Calculated properties

compound; space group; functional; remark; E_form [eV per atom]
orthorhombic zirconium titanium lead oxide (ZrTiPbO2); #63; optB88-vdW; doubtful: it includes the strain energy of another functional's geometry; -2.1
trigonal Sn2TeSe6; #162; r2SCAN+D3(BJ); -; -0.3
orthorhombic SbBPAs; #25; MS-PBEl; -; 0.1
trigonal cesium potassium niobium oxide (CsK2Nb3O9); #156; PBEsol; -; -2.6
trigonal ZrMo3S5Te3; #156; r²SCAN; doubtful: it includes the strain energy of another functional's geometry; -0.8
SrGeO2; Pmmn; r²SCAN; -; -2.2
WTiC; P-3m1; PBEsol; -; -0.5
Ir4CuAl3; P4/mmm; r²SCAN; -; -0.8
Ag2PbGeCl6; R3; LDA; doubtful: it includes the strain energy of another functional's geometry; -0.8
KPt2P2; I4/mmm; BEEF-vdW; -; -0.5
tetragonal barium cadmium telluride (BaCdTe2); #119; HSE06; doubtful: it includes the strain energy of another functional's geometry; -1.2
cubic ordered Mg0.25Cd0.75Se; #215; PBEsol+D3(BJ); doubtful: it includes the strain energy of another functional's geometry; -0.6